## orthorhombic Mg5Zr2Ta2 (Immm)
optB88-vdW results
remark: doubtful: it includes the strain energy of another functional's geometry
formation energy referenced to the I4/mmm phases of Mg5Zr4 and Mg5Ta4: 19.48 meV/atom

## orthorhombic Mg5ZrTa3 (Imm2)
r2SCAN+rVV10 results
remark: doubtful: it includes the strain energy of another functional's geometry
formation energy referenced to the I4/mmm phases of Mg5Zr4 and Mg5Ta4: 5.838 meV/atom